Simulation summary

| Crystal | Space group | System | Method | Remark | Result |
|---|---|---|---|---|---|
| cubic Ni4PdSc | F-43m | +1.5% [110] uniaxial strain | SevenNet-0 (machine-learned potential) | - | ΔE vs. the undeformed cell 1.195 meV/atom; longitudinal stress in uniaxial tension (+) or compression (−) 1.966 GPa |
| tetragonal ordered InAs0.25P0.25Sb0.5 | I-4 | uniaxial ε_[001] = +2%, ε⊥ = 0 | MACE-MPA-0+D3(BJ) (machine-learned potential) | - | ΔE vs. the undeformed cell 2.390 meV/atom; longitudinal stress in uniaxial tension (+) or compression (−) 1.238 GPa |
| PbCd4Se5 | Imm2 | +5.4% shear strain between [100] and [010] | PET-MAD-S 1.6 (machine-learned potential) | - | ΔE vs. the undeformed cell 1.608 meV/atom; τ 0.315 GPa |
| tetragonal WZn3N4 | I-42m | ε_biax = -2% in the (100) plane | DFT-PBEsol | - | ΔE vs. the undeformed cell 6.733 meV/atom; average in-plane stress (tensile positive) -4.009 GPa |
| triclinic SiGeN2O | P1 | (001)-plane biaxial strain: +1.5%, cell clamped out of plane | DFT-PBEsol | - | ΔE vs. the undeformed cell 4.577 meV/atom; average in-plane stress (tensile positive) 3.961 GPa |
| orthorhombic ordered Sn0.5Ge0.5 | Pmna | +2% [010] uniaxial strain | GFN1-xTB (tight binding) | - | ΔE vs. the undeformed cell 1.895 meV/atom; longitudinal stress in uniaxial tension (+) or compression (−) 1.281 GPa |
| monoclinic ordered CaSn0.5Ge0.5Se2 | P2/m | ε_biax = -0.75% in the (001) plane | MACE-MPA-0 (machine-learned potential) | - | ΔE vs. the undeformed cell 0.741 meV/atom; average in-plane stress (tensile positive) -0.600 GPa |
| monoclinic ordered Mo0.75W0.25O3 | Cm | ε_biax = +1.2% in the (001) plane | r²SCAN+SOC | - | ΔE vs. the undeformed cell 1.576 meV/atom; average in-plane stress (tensile positive) 1.351 GPa |
| monoclinic AgKCsSb | P21/m | ε_biax = -1.2% in the (001) plane | BEEF-vdW | - | ΔE vs. the undeformed cell 0.604 meV/atom; average in-plane stress (tensile positive) -0.187 GPa |
| wurtz-stannite CdAg2SiS4 | - | ε_biax = -1.2% in the (010) plane | MACE-MPA-0+D3(BJ) (machine-learned potential) | - | ΔE vs. the undeformed cell 1.051 meV/atom; average in-plane stress (tensile positive) -0.635 GPa |
| monoclinic ordered Ge0.25Si0.75 | P2/m | (010)-plane biaxial strain: -1.5%, cell clamped out of plane | optB88-vdW | - | ΔE vs. the undeformed cell 6.333 meV/atom; average in-plane stress (tensile positive) -3.291 GPa |
| rhombohedral ordered In0.6Al0.4P0.4As0.6 | R3m | ε_biax = +0.5% in the (0001) plane | GFN1-xTB (tight binding) | - | ΔE vs. the undeformed cell 0.352 meV/atom; average in-plane stress (tensile positive) 0.482 GPa |
| trigonal TlCdCsCl6 | P312 | ε_biax = +0.75% in the (0001) plane | DFT-PBEsol | - | ΔE vs. the undeformed cell 0.368 meV/atom; average in-plane stress (tensile positive) 0.230 GPa |
| orthorhombic ordered AlP0.5Sb0.5 | Pmc21 | ε_biax = +1% in the (001) plane | PET-OMat-S+D3(BJ) (machine-learned potential) | - | ΔE vs. the undeformed cell 2.256 meV/atom; average in-plane stress (tensile positive) 1.464 GPa |
| Mg2In2O5 | R3m | -1.5% uniaxial strain along [0001] | PBEsol+D3(BJ) | - | ΔE vs. the undeformed cell 1.421 meV/atom; longitudinal stress in uniaxial tension (+) or compression (−) -2.339 GPa |
| fergusonite NbLuO4 | - | uniaxial ε_[100] = +2.4%, ε⊥ = 0 | MACE-MPA-0+D3(BJ) (machine-learned potential) | - | ΔE vs. the undeformed cell 5.639 meV/atom; longitudinal stress in uniaxial tension (+) or compression (−) 6.011 GPa |
| cubic InIrZrMg | F-43m | -1.5% [110] uniaxial strain | TM | - | ΔE vs. the undeformed cell 1.896 meV/atom; longitudinal stress in uniaxial tension (+) or compression (−) -2.141 GPa |
| trigonal ordered In0.5Ga0.5P0.5Sb0.5 | P3m1 | [0001], [1-100] shear strain component = +2.25% | DFT-r2SCAN | - | ΔE vs. the undeformed cell 1.126 meV/atom; τ 0.588 GPa |
| cubic SnCa2 | Fm-3m | -2% [001] uniaxial strain | BLYP+D3 | - | ΔE vs. the undeformed cell 2.393 meV/atom; longitudinal stress in uniaxial tension (+) or compression (−) -1.123 GPa |
| tetragonal ordered Sr0.5Ca0.5O | I41/amd | +1.5% [110] uniaxial strain | rigid-ion Morse (force field) | - | ΔE vs. the undeformed cell 1.102 meV/atom; longitudinal stress in uniaxial tension (+) or compression (−) 1.555 GPa |
| IrPtSn4 | P4/mmm | +1.6% biaxial strain in the (001) plane | DFT-PBEsol | doubtful | ΔE vs. the undeformed cell 6.122 meV/atom |
| monoclinic CoZr2Si2 | C2/m | -1% [100] uniaxial strain | PET-OMat-S (machine-learned potential) | - | ΔE vs. the undeformed cell 1.046 meV/atom; longitudinal stress in uniaxial tension (+) or compression (−) -2.129 GPa |
| cubic GaCuC4N4 | P-43m | -0.75% [111] uniaxial strain | PET-OMat-S (machine-learned potential) | - | ΔE vs. the undeformed cell 0.128 meV/atom; longitudinal stress in uniaxial tension (+) or compression (−) -0.228 GPa |
| monoclinic Au2N2C2SO | Pm | ε_biax = +3% in the (001) plane | r²SCAN+D3(BJ) | - | ΔE vs. the undeformed cell 1.496 meV/atom; average in-plane stress (tensile positive) 0.401 GPa |